DFT-r2SCAN run on scandium(III) fluoride in Pnna, orthorhombic finished: volumetric mass density = 2.61 g/cc, energy above the convex hull of competing phases = 87 meV per atom, cohesion energy = 5.83 eV atom⁻¹ [experimental value: ScF3 (Pm-3m): cohesive energy 5.86 eV per atom (heats of formation); ScF3 (rhombohedral): density 2.5 g/cm³]
r2SCAN+rVV10 run on PdIn2Se4 in P21/c finished: volumetric mass density = 6.28 g/cc, energy above the convex hull of competing phases = 6 meV per atom, cohesion energy = 3.52 eV atom⁻¹